When Ga$_4$Pt$_5$Ca$_2$ in Fmmm, no. 69 is calculated with r2SCAN meta-GGA, the Pt–Ga nearest-neighbor distance is 2.48 Å and the Ca–Ga nearest-neighbor distance is 3.21 Å. We ran r2SCAN meta-GGA on Ga$_2$PdZr$_2$ in P4/mbm, no. 127 and found that its NN Ga–Ga separation is 2.53 Å, its Pd–Ga nearest-neighbor distance is 2.55 Å and its Zr–Ga nearest-neighbor distance is 2.75 Å. We ran r2SCAN meta-GGA on RuCo$_4$Sc$_5$ in P4/mmm, no. 123 and found that its volume scaling exponent of the magnetic moment is 1.97 and its bulk modulus (K) is 106 GPa. When Cs2OsO3 in P63/mmc is calculated with HSE06 hybrid DFT, the calculated band gap E$_g$ is 3.2 eV.